DFT results

With r²SCAN, we obtain for an additional B atom in a-Ta36Si14N50 (one periodic cell, energetically preferred site, d(Ta) = 2.15, 2.16, 2.17, 2.17, 2.21, 2.22 Å) (remark: a most stable site has a host atom moved to another place, and a lower one may have been missed; a learned potential made the glass) a ν_min of the three B modes (host fixed) of 714 cm-1, a median of the three boron vibration frequencies in the frozen-host approximation of 751 cm-1 and a highest of the three B vibrational frequencies with host atoms fixed of 786 cm-1.
With rev-vdW-DF2, we obtain for an adatom of boron on the NiSi2(111) surface terminated by silicon atoms (2.0 × 10¹⁴ B atoms/cm², lowest-energy position) a B local vibrational mode (LVM) frequency, lowest of three, host frozen of 453 cm-1, a frequency ν of the second stiffest of the three localized B modes with the host held fixed of 455 cm-1 and a highest of the three vibrational frequencies of B (host atoms fixed) of 496 cm-1.